{"compound": "AgBi(CO3)2", "space_group": "C2/c", "method": "r2SCAN meta-GGA", "volume [Å³ per atom]": 13.2}
{"compound": "MgZrSb2", "space_group": "No. 44", "method": "r2SCAN+rVV10", "interband ε2 (0.5 eV)": 21, "interband ε2 (0.75 eV)": 26, "interband ε2 (1 eV)": 22, "interband ε2 (1.25 eV)": 21, "interband ε2 (1.5 eV)": 21, "interband ε2 (2 eV)": 18}
{"compound": "SrMn3Al9", "space_group": "No. 12", "method": "r2SCAN meta-GGA", "elastic constant (C44) [GPa]": 76.3, "elastic constant (C55) [GPa]": 60.7, "elastic constant (C66) [GPa]": 59.9, "elastic constant (C15) [GPa]": 3.7, "elastic constant (C25) [GPa]": -2.1, "elastic constant (C35) [GPa]": -3.8}
{"compound": "Pd3PtIn2Te6", "space_group": "No. 164", "method": "r2SCAN+rVV10", "states at Fermi level with spin-orbit coupling [per eV per atom]": 0.33}
{"compound": "PdIrTe4", "space_group": "No. 10", "method": "r2SCAN+rVV10", "elastic constant (C11) [GPa]": 69.5, "elastic constant (C12) [GPa]": 34.5, "elastic constant (C13) [GPa]": 39.2, "elastic constant (C22) [GPa]": 139, "elastic constant (C23) [GPa]": 44.7, "elastic constant (C33) [GPa]": 143}
{"compound": "AcGeSbO6", "space_group": "No. 163", "method": "r2SCAN with spin–orbit coupling", "valence spin splitting [meV]": 0.00, "valence spin splitting coefficient α [eV Å]": 0.00, "conduction spin splitting [meV]": 0.00, "conduction spin splitting coefficient α [eV Å]": 0.00}
{"compound": "SrCaZnSi3", "space_group": "No. 69", "method": "r2SCAN meta-GGA", "colour CIELAB (L*)": 63, "colour CIELAB (a*)": 2, "colour CIELAB (b*)": -17, "colour CIELAB (C*)": 17}
{"compound": "C12H6O2Br4", "space_group": "No. 5", "method": "HSE06 hybrid DFT", "calculated band gap [eV]": 4.00}